{"compound": "Lu5BiSe4", "space_group": "Immm", "system": "on the lattice of Sc5BiSe4", "method": "hybrid DFT (HSE06)", "theoretical bandgap [eV]": 0.00}
{"compound": "PbSrPBr", "space_group": "R3m", "system": "on the lattice of BaSrPBr", "method": "hybrid DFT (HSE06)", "theoretical bandgap [eV]": 1.71}
{"compound": "CS14", "space_group": "R-3m, no. 166", "system": "pressure: 1.5 GPa", "method": "HSE06+D3(BJ)", "theoretical bandgap [eV]": 3.32}
{"compound": "In2Al5P5Sb2", "space_group": "R3m", "method": "hybrid DFT (HSE06)", "theoretical bandgap [eV]": 0.89}
{"compound": "Y2LaB6", "space_group": "R-3m, no. 166", "system": "ε_biax = +1% in the (0001) plane", "method": "DFT (r2SCAN)", "theoretical bandgap [eV]": 0.00}
{"compound": "CsBiSe2", "space_group": "R3m", "method": "GW (G₀W₀@r²SCAN)", "theoretical bandgap [eV]": 1.79}
{"compound": "Se2S", "space_group": "P1, no. 1", "system": "ε_biax = -2.4% in the (001) plane", "method": "N12-SX", "theoretical bandgap [eV]": 2.40}
{"compound": "LiCa2AgCl6", "space_group": "R3", "method": "r²SCANh", "theoretical bandgap [eV]": 5.10}